{"formula": "PtZn3", "sg": "P-6m2", "xc": "optB88-vdW", "remark": "without LO-TO splitting", "top zone-centre optical mode [cm⁻¹]": 208}